Simulation summary

wolframite-type MoMgO₄, substitutional scandium on the magnesium site, substituted fraction x = 1/4
functional: DFT-r2SCAN
substitution energy E_sub: -1.66 eV

Co-Pt-Pd-Ni compound Co₄Pt₃Pd₂Ni in P4/mmm, (110) facet, film thickness 5.6 Å
functional: DFT-PBEsol
calculated band gap: 0.00 eV

La-Y-Ag-Cu compound LaYAgCu in F-43m, (110) facet, film thickness 10.2 Å
functional: DFT-HSE06
density of states N(E) averaged over approximately EF ± 0.2 eV: 0.772 states/eV per atom

Mn₄CuS₈ (manganese copper sulfide) in F-43m, (001) facet, film thickness 13.8 Å
functional: DFT-r2SCAN
remark: not the ground state
magnetic moment per atom: 1.00 μB/atom

GaCuPdY₃Mg₃ in P3, neutral interstitial nitrogen, 27-atom simulation cell, with respect to the elemental phases
functional: DFT-PBEsol
formation energy: -1.99 eV

Li2MnSnSe4 in I-4, neutral Sn vacancy, 32-atom cell
functional: DFT-PBEsol
calculated largest Eg near the Fermi energy: 0.338 eV
calculated E_gap (HOMO-LUMO): 0.015 eV
observed: undoped Li2MnSnSe4 (orthorhombic): band gap = 2.03 eV

Ta-Au compound Ta₈Au in I4/mmm, (001) facet, film thickness 5.1 Å
functional: DFT-HSE06
calculated band gap: 0.00 eV

K₄InBr₅ (potassium indium bromide) in I4/m, (001) facet, film thickness 9.8 Å
functional: r2SCAN+D4
calculated band gap: 3.53 eV